DFT results

1. B1 TaC: LDA near-Fermi-level density of states (DOS, window half-width ≈ 0.4 eV) 0.322 states/eV per atom